{"compound": "tetragonal gallium arsenide", "space_group": "P4_2/mnm", "system": "(100) slab, 13.8 Å thin film", "method": "HSEsol", "ionization potential [eV]": 5.52, "measured": "GaAs (F-43m): ionisation energy 5.34 eV (single crystal, (100) face, c(4x4) reconstruction)"}
{"compound": "cubic Al1 Cu1 Ni1 Zr1", "space_group": "F-43m", "system": "Pb at the Al position, substitution level 1/8", "method": "DFT-HSE06", "remark": "doubtful", "substitution energy [eV]": 1.03}
{"compound": "VP2O7", "space_group": "P1", "method": "DFT (LDA)", "largest spin moment on one atom [μB]": 1.087}
{"compound": "monoclinic Fe1 Sb3 Se2 Te2 Y8", "space_group": "C2/m", "method": "DFT-r2SCAN", "density [g/cm³]": 5.798, "mean distance to the nearest neighbour [Å]": 2.899, "lattice constant a [Å]": 14.78, "lattice constant b [Å]": 8.495, "lattice constant c [Å]": 8.604, "β of the conventional cell [°]": 125.0}